Calculated properties

[MVS] BaRh₂GaAs (I4mm): density of states within about 0.2 eV of the Fermi energy = 0.287 states/eV per atom
[WC] Ba₃Pd₂Ga₂ (100) surface (Immm), 4.3 Å thick film: density of states within about 0.2 eV of the Fermi energy = 0.737 states/eV per atom
[DFT (LDA)] CrIr₂Rh (100) surface (I4/mmm), 3.8 Å thick film: density of states within about 0.2 eV of the Fermi energy = 1.588 states/eV per atom
[vdW-DF3-opt1] Y₃CuAl₅ (10-10) surface (P-62m), 18.1 Å thick film: density of states within about 0.2 eV of the Fermi energy = 0.439 states/eV per atom
[DFT-r2SCAN] TaW₃Mo₄ (010) surface (Immm), 8.9 Å thick film: density of states within about 0.2 eV of the Fermi energy = 0.682 states/eV per atom
[DFT-r2SCAN] Nb₄B₂SnGe (11-20) surface (P-6m2), 4.9 Å thick film (remark: doubtful): density of states within about 0.2 eV of the Fermi energy = 0.519 states/eV per atom
[DFT (LDA)] ZrTe₂ (R-3m), two-dimensional structure, 2L: density of states within about 0.2 eV of the Fermi energy = 0.297 states/eV per atom
[r²SCAN+SOC] Ta2Mo2C3 (C2/m), (001) surface, 5.2 Å film: density of states within about 0.2 eV of the Fermi energy = 0.489 states/eV per atom